DFT results

According to r²SCAN, an In atom (bonded to 5 O; 2.71 Å from the defect) at an O vacancy holding one H (charge -1; as H on metal; the missing O was bonded to 3 In and 1 Ga; nearest metals Ga at 1.9 Å, In at 2.6 Å, In at 2.7 Å, In at 3.1 Å and Ga at 3.2 Å) in low-density non-crystalline InGaZnO4 (mass density 5.53 g/cm³) (remark: such values missed their lab check, which had only other elements; a learned potential made the glass; metals trap two of the electrons, and in HSE06 such forms are almost never as stable as charge +1; includes a lasting rearrangement of the glass) has a nuclear quadrupole interaction constant C_Q(¹¹⁵In) of -263 MHz and an asymmetry parameter η of the electric field gradient tensor of 0.33.